DFT results

r2SCAN gives Y3N2S (space group P-3m1) a shear modulus μ of 96 GPa and a Young's modulus (Y) of 234 GPa. r2SCAN+rVV10 gives In2C3Te3 (space group P3m1) an E_form of -0.23 eV atom⁻¹. PBEsol predicts that TiV2B6 (space group Cmmm) has a computed bandgap of 0.00 eV. HSEsol gives Pb4Hf3TiO12 (space group Pm) a magnetic moment per atom of 0.00 μ_B/atom.